Calculated properties

r²SCAN gives tetragonal Ca1 Cu4 Ga8 (space group I4/mmm, tetragonal) a N_3d(EF) of Ca in states/(eV·Ca atom) of 0.22, a N_3d(EF) of Cu in states/(eV·Cu atom) of 0.091, a N_4s(EF) of Ga in states/(eV·Ga atom) of 0.095 and a N_4p(EF) of Ga in states/(eV·Ga atom) of 0.21.

r2SCAN+rVV10 predicts that monoclinic Ag1 Pd2 Te6 (space group C2/m, monoclinic) has a N_4d(EF) of Ag in states/(eV·Ag atom) of 0.18, a N_4d(EF) of Pd in states/(eV·Pd atom) of 0.24, a N_5s(EF) of Te in states/(eV·Te atom) of 0.025 and a N_5p(EF) of Te in states/(eV·Te atom) of 0.51.

r²SCAN gives tetragonal Cu1 Ir2 Ti1 (space group P4/mmm, tetragonal) a N_3d(EF) of Ti in states/(eV·Ti atom) of 0.27, a N_5d(EF) of Ir in states/(eV·Ir atom) of 1.06 and a N_3d(EF) of Cu in states/(eV·Cu atom) of 0.44.

r²SCAN predicts that hcp Cd (space group P63/mmc) has a N_4d(EF) of Cd in states/(eV·Cd atom) of 0.003.